Computed values

## MnZrAs<sub>2</sub>O<sub>8</sub> (I-4m2, #119)
r2SCAN+U results
avg. on-site spring constant k of Mn: 126 N/m
avg. on-site spring constant k of Zr: 324 N/m
avg. on-site spring constant k of As: 784 N/m
avg. on-site spring constant k of O: 270 N/m